DFT results

At the MACE-MPA-0 (machine-learned potential) level, trigonal Zr6C2B [P-31m, No. 162] shows a lowest ω_opt(Γ) (< 0 if imaginary) of 112.6 cm^-1.
At the r²SCAN level, orthorhombic TiIrRhCu [Pmmm, No. 47] shows an average DOS within approximately ±0.2 eV of the Fermi level of 0.848 states/eV per atom, a mean Fermi speed of 2.920 10⁵ m/s, a Drude ħω_p (rms average over x, y and z) of 4.303 eV and a directionally averaged resistivity–mean free path product of 9.133 10⁻¹⁶ Ω m².